First-principles data

The Zr-Ca pair (Zr_{Al}–Ca_{Al}) in alpha-aluminum(III) oxide in R-3c, rhombohedral (charge -1, spin 1/2, about C3 symmetry, nucleus: O with 2 Al at 1.81 to 1.82 Å, 1 Zr at 2.14 Å and 1 Ca at 2.29 Å, 2.14 Å from the atom with the most spin, mean of 3 alike) was studied in PBEsol on HSE06 geometries, where its ¹⁷O isotropic hyperfine coupling constant equals -1.62 MHz, its ¹⁷O anisotropic hfi parameter (A∥ − a)/2 equals -2.95 MHz, its quadrupolar coupling constant χ of oxygen-17 equals -3.27 MHz and its Voronoi spin population of the atom equals 0.035 electrons.

The Mg-C pair (Mg_{Hf}–C_{O}) in monoclinic hafnium(IV) oxide in P2_1/c, monoclinic (charge -1, spin 1/2, on the O site with 3 Hf at a mean 2.08 Å, about C1 symmetry, nucleus: O with 1 C at 1.39 Å, 1 Mg at 2.12 Å and 2 Hf at 2.22 to 2.72 Å, 1.39 Å from the atom with the most spin) was studied in PBEsol on HSE06 geometries (remark: this charge is never the stable one), where its ¹⁷O isotropic hyperfine coupling constant equals -6.89 MHz, its ¹⁷O anisotropic hfi parameter (A∥ − a)/2 equals -18.9 MHz, its quadrupolar coupling constant χ of oxygen-17 equals -7.67 MHz and its Voronoi spin population of the atom equals 0.120 electrons.

Within HSE, the Sc-Na pair (Sc_{Ti}–Na_{Sr}) in antiferrodistortive strontium titanium trioxide (charge -1, spin 1/2, about C1 symmetry, nucleus: O with 2 Ti at 1.90 to 2.08 Å and 2 Sr at 2.64 to 2.67 Å, 2.6 Å from the atom with the most spin) (remark: this charge is never the stable one; some of the distortion may be the host's own) is found to have a ¹⁷O isotropic hyperfine coupling constant of -16.5 MHz, a ¹⁷O anisotropic hfi parameter (A∥ − a)/2 of -18.5 MHz, a quadrupolar coupling constant χ of oxygen-17 of -2.21 MHz, an asymmetry parameter of the electric-field-gradient (EFG) tensor of 0.71, a Voronoi spin population of the atom of 0.110 electrons and a s-orbital spin population in the atom's PAW sphere of 0.003 electrons.

Within DD-PBE0 on HSE06 geometries, the H-Sc pair (H_{i}–Sc_{Hf}) in HfZrO4 (hafnium zirconate) in Pc, monoclinic (polar orthorhombic phase, Hf and Zr in alternate (001) planes, charge -1, spin 1/2, about C1 symmetry, nucleus: O with 1 H at 1.00 Å, 1 Sc at 2.16 Å, 1 Zr at 2.24 Å and 1 Hf at 2.28 Å, 3.42 Å from the atom with the most spin) (remark: this charge is never the stable one) is found to have a ¹⁷O isotropic hyperfine coupling constant of -75.4 MHz, a ¹⁷O anisotropic hfi parameter (A∥ − a)/2 of -9.87 MHz, a quadrupolar coupling constant χ of oxygen-17 of -6.17 MHz and a Voronoi spin population of the atom of 0.061 electrons.

The N-Al pair (N_{O}–Al_{Sn}) in rutile tin(IV) oxide in P4_2/mnm, tetragonal (charge -1, spin 1/2, about C2v symmetry, nucleus: O with 3 Sn at 2.05 to 2.07 Å, 3.22 Å from the atom with the most spin, mean of 2 alike) was studied in PBEsol on HSE06 geometries, where its ¹⁷O isotropic hyperfine coupling constant equals 2.60 MHz, its ¹⁷O anisotropic hfi parameter (A∥ − a)/2 equals 0.29 MHz, its quadrupolar coupling constant χ of oxygen-17 equals 6.23 MHz and its Voronoi spin population of the atom equals -0.004 electrons.

Within HSE, Ge on Zr's site next to Nb on Zr's site in monoclinic ZrO2 in P21/c (charge -2, spin 1/2, about C1 symmetry, nucleus: O with 1 Nb at 2.15 Å and 3 Zr at 2.17 to 2.28 Å, 2.15 Å from the atom with the most spin) is found to have a ¹⁷O isotropic hyperfine coupling constant of 1.56 MHz, a ¹⁷O anisotropic hfi parameter (A∥ − a)/2 of -3.25 MHz, a quadrupolar coupling constant χ of oxygen-17 of -1.07 MHz, an asymmetry parameter of the electric-field-gradient (EFG) tensor of 0.71, a Voronoi spin population of the atom of 0.027 electrons and a p-orbital spin population in the atom's PAW sphere of 0.005 electrons.

Within PBEsol on HSE06 geometries, the Zr-Al pair (Zr_{La}–Al_{La}) in hexagonal lanthanum sesquioxide in P-3m1, trigonal (charge 0, spin 1/2, about Cs symmetry, nucleus: O with 1 Al at 1.78 Å, 1 Zr at 2.34 Å and 2 La at 2.51 Å, 2.34 Å from the atom with the most spin) (remark: this charge is never the stable one) is found to have a ¹⁷O isotropic hyperfine coupling constant of -10.4 MHz, a ¹⁷O anisotropic hfi parameter (A∥ − a)/2 of -2.19 MHz, a quadrupolar coupling constant χ of oxygen-17 of -1.47 MHz and a Voronoi spin population of the atom of 0.049 electrons.

Within DD-PBE0 on HSE06 geometries, the vacancy-Hf pair (Vac_{Ga}–Hf_{Ga}) in monoclinic gallium sesquioxide (charge 0, spin 1, on the Ga site with 4 O at a mean 1.84 Å and the Ga site with 4 O at a mean 1.84 Å, about C2h symmetry, nucleus: O with 4 Ga at 1.88 to 2.10 Å, 2.77 Å from the atom with the most spin, mean of 4 alike) is found to have a ¹⁷O isotropic hyperfine coupling constant of -1.84 MHz, a ¹⁷O anisotropic hfi parameter (A∥ − a)/2 of -2.11 MHz, a quadrupolar coupling constant χ of oxygen-17 of -2.30 MHz and a Voronoi spin population of the atom of 0.021 electrons.

Within PBEsol on HSE06 geometries, P on Si's site next to Y on Hf's site in HfSiO4 in I41/amd (charge -1, spin 1/2, about C1 symmetry, nucleus: O with 1 P at 1.68 Å and 2 Hf at 2.08 to 2.19 Å, 1.68 Å from the atom with the most spin) (remark: this charge is never the stable one) is found to have a ¹⁷O isotropic hyperfine coupling constant of -130 MHz, a ¹⁷O anisotropic hfi parameter (A∥ − a)/2 of -24.4 MHz, a quadrupolar coupling constant χ of oxygen-17 of -3.81 MHz and a Voronoi spin population of the atom of 0.159 electrons.

Within r2SCAN on HSE06 geometries, B on Mg's site next to F on O's site in MgO in Fm-3m (charge +1, spin 1/2, about Cs symmetry, nucleus: O with 1 B at 1.51 Å and 5 Mg at 2.09 to 2.46 Å, 1.51 Å from the atom with the most spin) (remark: in a test radical the isotropic part was over 25% off the all-electron value) is found to have a ¹⁷O isotropic hyperfine coupling constant of -53.1 MHz and a ¹⁷O anisotropic hfi parameter (A∥ − a)/2 of -5.38 MHz.

Within DD-PBE0 on HSE06 geometries, the Si-Ga pair (Si_{Ge}–Ga_{Ge}) in tetragonal germanium(IV) oxide (charge +1, spin 1, about Cs symmetry, nucleus: O with 2 Ge at 1.98 to 2.01 Å and 1 Ga at 2.10 Å, with the most spin) is found to have a ¹⁷O isotropic hyperfine coupling constant of -27.7 MHz, a ¹⁷O anisotropic hfi parameter (A∥ − a)/2 of -64.3 MHz, a quadrupolar coupling constant χ of oxygen-17 of -12.1 MHz and a Voronoi spin population of the atom of 0.848 electrons.

Within PBEsol on HSE06 geometries, the Mg-Cu pair (Mg_{Zn}–Cu_{Zn}) in B4 zinc monoxide (charge 0, spin 1/2, about C1 symmetry, nucleus: O with 3 Zn at 1.96 to 1.97 Å and 1 Cu at 1.99 Å, 1.99 Å from the atom with the most spin) is found to have a ¹⁷O isotropic hyperfine coupling constant of -5.15 MHz, a ¹⁷O anisotropic hfi parameter (A∥ − a)/2 of -9.34 MHz, a quadrupolar coupling constant χ of oxygen-17 of -1.27 MHz and a Voronoi spin population of the atom of 0.056 electrons.

The O-S pair (O_{i}–S_{O}) in quartz (silicon(IV) oxide) in P3_221, trigonal (charge +1, spin 1/2, about C1 symmetry, nucleus: O with 1 S at 1.57 Å and 1 Si at 1.69 Å, 1.57 Å from the atom with the most spin) was studied in r2SCAN on HSE06 geometries (remark: in a test radical the isotropic part was over 25% off the all-electron value), where its ¹⁷O isotropic hyperfine coupling constant equals -33.4 MHz and its ¹⁷O anisotropic hfi parameter (A∥ − a)/2 equals -38.5 MHz.

Within r2SCAN on HSE06 geometries, the Y-Al pair (Y_{Zr}–Al_{Si}) in ZrSiO4 (zirconium(IV) silicate) in I4_1/amd, tetragonal (charge -1, spin 1/2, about Cs symmetry, nucleus: O with 1 Si at 1.63 Å and 2 Zr at 2.13 to 2.31 Å, 2.74 Å from the atom with the most spin, mean of 2 alike) (remark: in a test radical the isotropic part was over 25% off the all-electron value) is found to have a ¹⁷O isotropic hyperfine coupling constant of -7.75 MHz and a ¹⁷O anisotropic hfi parameter (A∥ − a)/2 of -7.55 MHz.

Within PBEsol on HSE06 geometries, the O-C pair (O_{N}–C_{B}) in zinc blende boron nitride (charge -1, spin 1/2, about Cs symmetry, nucleus: O with 3 B at 1.46 to 1.52 Å, part of the defect, 2.1 Å from the atom with the most spin) is found to have a ¹⁷O isotropic hyperfine coupling constant of -46.2 MHz, a ¹⁷O anisotropic hfi parameter (A∥ − a)/2 of -11.5 MHz, a quadrupolar coupling constant χ of oxygen-17 of 9.55 MHz and a Voronoi spin population of the atom of 0.063 electrons.